We ran CCSD(T) with measured sublimation enthalpies on the reaction MoO2I2(g) + CH3OH(g) → Mo(s) + HCHO(g) + O2(g) + 2 HI(g) and found that its ΔH_rxn(298 K) is 5.53 eV.
We ran ωB97M-V with measured sublimation enthalpies on the reaction of Ir(CH₂CHCH₂)₃(g) with 9 NH₃(g) to give Ir(s), 9 HCN(g) and 33/2 H₂(g) (remark: this method missed its lab check) and found that its ΔH_rxn(298 K) is 15.27 eV.
When Rh(CH₂CHCH₂)(CO)₂ + 1/4 H₂O → Rh + 11/12 CH₃CHCH₂ + 9/4 CO (solid Rh, all other species gaseous) is calculated with CCSD(T) with measured sublimation enthalpies, the ΔH_rxn(298 K) is 0.26 eV.
When the reaction Ru(cymene)(tmm)(g) + 14 HCOOH(g) → Ru(s) + 28 CO(g) + 24 H2(g) (cymene: p-cymene, tmm: trimethylenemethane) is calculated with ωB97M(2) with measured sublimation enthalpies (remark: the same calculation in ωB97M-V missed its lab check), the ΔH_rxn(298 K) is 22.08 eV.
We ran CCSD(T) with measured sublimation enthalpies and rev-vdW-DF2's formation energy of the solid on the process that consumes MoCl₄(g) and 3 SiH₃N(CH₃)₂(g) to deposit MoSi₂(s) and evolve SiCl₄(g), 3 CH₃NCH₂(g) and 6 H₂(g) and found that its ΔH_rxn(298 K) is -1.66 eV.
When the reaction 1/2 [NiCl2]2(g) + 3 SiH4(g) → NiSi2(s) + SiCl2(g) + 6 H2(g) is calculated with ωB97M-V with measured sublimation enthalpies and rev-vdW-DF2's formation energy of the solid (remark: this method missed its lab check), the ΔH_rxn(298 K) is -2.06 eV.